DFT results

At the r²SCAN+rVV10 level, Nb-for-Ti substitution at the (110) 180° domain wall of tetragonal PbTiO3 (pseudomorphic to SrTiO3, q = +1, defect coordinates (0.5, 0.5, 0.5) referred to the non-polar parent structure, defect coverage of one per 91 Å² of wall) (remark: not checked against measurements; uncorrected for its images' field, which can attract the wall) shows a defect binding energy at the domain wall, where positive values favour binding of 0.059 eV and an absolute domain-to-domain energy difference of the defect of 0.000 eV.
According to harmonic transition-state theory on optB88-vdW//rev-vdW-DF2, the reaction Ta((CH3)3CN)(N(CH3)2)(NH3)* → Ta((CH3)3CN)(N(CH3)2)* + NH3* on N-terminated ε-TaN(10-11) (remark: the same calculation in rev-vdW-DF2 missed its lab check on barriers) has a log10 k_fwd (s⁻¹) at 200 °C of 6.1, a log10 k_fwd (s⁻¹) at 300 °C of 7.6, a log10 k_fwd (s⁻¹) at 400 °C of 8.6 and a common logarithm of the rate constant of the back reaction in s⁻¹ per site, at 300 °C and unit coverages of 2.9.
According to ωB97X-D3(BJ), the transition state of the gas-phase reaction Si(CH3)3(N(CH3)2) + Si(OH)(OSiH3)3 → Si(OH)(CH3)3 + Si(OSiH3)3(N(CH3)2) (singlet path; second reactant: a molecular model of a lone silanol; surface modeled: silica) has a modulus of the imaginary frequency ω‡ of 85 cm⁻¹ and a sum of Hirshfeld charges on the atoms of the first reactant of 0.18 e.
According to r2SCAN meta-GGA, hydrogen interstitial (H_i) in a-In-Ga-Zn-O with In:Ga:Zn = 5:1:6 (S7 (162-atom structural model)) (remark: a learned potential made the glass; the activation energy is too high, to judge by measurements) has a long-range diffusion barrier relative to the most stable site, q = +1 of 1.15 eV.
At the HISS level, Ge in an interstitial position in Si (total spin moment of 0 μB in the 0 charge state and 1 μB in the -1 charge state) (remark: such values missed their lab check) shows a Franck–Condon energy E_FC in final charge state 0, from the ground-state geometry of initial charge state -1 of 0.06 eV, a Huang–Rhys factor in charge state 0, starting from the geometry of charge state -1 of 3.0, an energy of the effective phonon mode at charge 0, 1D configuration coordinate for the 0/-1 transition of 22 meV, a Franck–Condon energy E_FC in final charge state -1, from the ground-state geometry of initial charge state 0 of 0.06 eV, a Huang–Rhys factor in charge state -1, starting from the geometry of charge state 0 of 2.8 and an energy of the effective phonon mode at charge -1, 1D configuration coordinate for the 0/-1 transition of 21 meV.
According to HSE06 on r²SCAN+rVV10 geometries, a free-standing (010) film of 6 cation layers cut from polar orthorhombic (Pca21) ZrO2 (polar axis c, in-plane lattice relaxed, with areas as cut, bare) (remark: not checked against measurements; the k-mesh can miss a band edge) has an ionisation potential averaged over the two faces of 8.16 eV, an electron affinity χ (two-surface average) of 3.04 eV and a theoretical electronic band gap (counting any surface states) of 5.13 eV.
According to RPBE//rev-vdW-DF2, O2(ads) on Al3Sc(111) with Al/Sc termination (remark: the same calculation in rev-vdW-DF2 missed its lab check; some starts fell apart, so it may be short-lived) has a chemisorption or physisorption energy (negative if bound) of -2.86 eV and an E_f (vs. H2O(g), H2(g)) of 1.86 eV.
At the r²SCAN+rVV10 level, titanium-doped ZrO2, monoclinic P21/c polymorph, 12.5% cation-site doping (+2% biaxial strain relative to the polar phase's (001) plane, lowest-energy orientation for this phase, one Zr28Ti4O64 SQS cell) (remark: not checked against measurements) shows a min(a_pc, b_pc, c_pc) of 5.110 Å, a second-longest pseudocubic lattice parameter of 5.117 Å and a long-axis lattice parameter of the pseudocubic cell of 5.365 Å.
At the B2GP-PLYP-D3(BJ)//ωB97X-D3(BJ) level, gaseous Ge(OEt) (name: ethoxogermanium) (remark: not checked against measurements) shows a vertical IE of 6.74 eV, an adiabatic ionization energy (AIE) of 6.30 eV, an electron affinity at the fixed neutral geometry of 0.44 eV, an adiabatic EA of 0.61 eV and an anion VDE of 0.73 eV.
According to RPBE, interstitial O at the asymmetric 52.2° grain boundary (3 -4 0)/(2 -11 10) (Σ75) in fcc Cu (site ranked 13 of 96 from the most stable by a learned potential, 1.04 solute atoms per nm²) (remark: not checked against measurements; may depend on the cell's size) has a segregation energy, E_seg = E(segregated) − E(most stable site in bulk Cu) of -0.88 eV.
At the rev-vdW-DF2//r²SCAN+rVV10 level, tetrakis(ethylmethylamido)hafnium adsorbed on a full inhibitor layer of butylphosphonic acid (bound by BuPO3H2 + OH* → PC4H10O3* + H2O; 3.4 per nm²) on amorphous SiO2 surface bearing 4.1 OH groups per nm² (A = 1.45 nm² per cell) (remark: not checked against measurements; one patch of a glass that a learned potential made; the slab has a lower form) shows an E_ads of the molecule (negative = bound) of -0.90 eV.
According to r²SCAN+rVV10, one Ne atom in OSG network (SiCOH) of composition Si22C22O33H66 with as many CH3 groups as silicon atoms (at the transition state in the bottleneck of one simulation cell, centered 1.56 Å from the nearest atom of the unperturbed glass, shortest contact Ne···H 2.48 Å) (remark: the glass is a bond-switching model) has a Bader charge on Ne of -0.02 e, a largest single-atom displacement of the glass network of 1.11 Å and a distortion energy of the glass matrix of 0.07 eV.
According to DFT-LDA, monoclinic (P21/c) Hf0.5Zr0.5O2 with Y on 6.25% of the cation sites, Ce on 3.12% of the cation sites and compensating vacancies on 1.56% of the O sites (stress-free, one quasi-random Zr15Hf14Y2CeO63 cell) (remark: not checked against measurements) has a mean high-frequency relative permittivity of 5.13.
At the r²SCAN ΔSCF on r²SCAN+rVV10 geometries level, a surface Zn atom (bonded to 3 O, and to Cl of the adsorbate; 2.7 Å below the adsorbate-free surface's top heavy atom) beside intact adsorbed BCl3 on bare a-InGaZnO4 (coverage 0.86 × 10¹⁴ cm⁻²) (remark: its lab check passed, but had no case like this; one small patch, and a learned potential made the glass; partly dissociated, with a bond stretched by over 18%; its calibration, in a metal, may not carry over; at best metastable, as a reacted form is lower) shows a Zn 2p3/2 core-level binding energy (CLBE, from the surface's pre-adsorption vacuum level, aligned to one measured peak) of 1027.39 eV.
At the DD-PBE0 on HSE06 geometries level, interstitial P in zinc-blende GaP (F-43m) (charge 0, spin 1/2, about Cs symmetry, nucleus: Ga with 4 P at 2.36 to 2.37 Å, 5.42 Å from the atom with the most spin, mean of 2 alike) shows a ∫(ρ↑ − ρ↓) dV over the atom's Voronoi cell of 0.010 electrons.
According to a mean-field microkinetic model on optB88-vdW//rev-vdW-DF2 (worse than guessing on published processes), thermal atomic layer deposition of NbSi2 from Nb(CH3O)5, followed by SiHCl3 and then H2, on the Si-terminated NbSi2(10-12) surface (doses: 10 Pa for 2 s then 100 Pa for 10 s then 100 Pa for 10 s, with 5 s purges) (remark: this model missed its lab check; growth from the precursor alone may be false; the model has no sink for the precursor's carbon, so any that stays limits growth; some by-products' volatility is assumed; saturation is unsure, as dense layers rebuild the surface; etching, with solid SiO2 favoured; that may be false, as this functional puts deposition too far uphill; the amount may depend on the film's assumed reach) has a net Nb GPC at 400 °C of -2.5 atoms/nm² and a net Si GPC at 400 °C of -5.0 atoms/nm².